Simulation summary

nickel monosilicide, film, in (001) orientation,, about 8 Å thick, with germanium in place of the outermost silicon; PBE (remark: doubtful); average DOS within approximately ±0.2 eV of the Fermi level 0.399 states/eV per atom
Ni2Al5 (R-3m); PET-OMat-S (machine-learned potential); lowest Γ-point phonon frequency excluding acoustic modes (imaginary reported as negative) 59.72 cm⁻¹
α-platinic oxide (P-3m1), two-dimensional (2D) nanosheet, 4 ML; vdW-DF-C09; cleavage energy 0.7 J m-2
WMoSe4, neutral Va_Mo in a sheet, 36-site supercell, all Δμ = 0 relative to the elemental phases; RPBE (remark: doubtful: it includes the strain energy of another functional's geometry); E_form 5.6 eV
MgZn4O5 (Imm2); r2SCAN; average ε_∞ 3.974; directionally averaged long-wavelength refractive index 1.994
β-Si3N4 (P63/m), Ga substituting for Si, 1 in 12; PBEsol (remark: doubtful: the moment doesn't fit the electron count, so bands are partly filled on this k-mesh); theoretical maximum gap around the Fermi energy 4.096 eV; theoretical energy of the lowest unoccupied state relative to the highest occupied state 0.000 eV [experiment: undoped Si3N4 (amorphous): band gap = 5.0 eV (298 K)]
Pd11AuAl18 (P31m); MS2; average DOS within approximately ±0.4 eV of the Fermi level 0.231 states/eV per atom
MgBiSbO6 (P4_2nm); SevenNet-l3i5 (machine-learned potential); isotropic aggregate V_S 3.175 km s⁻¹; Debye temperature (elastic) 453.6 K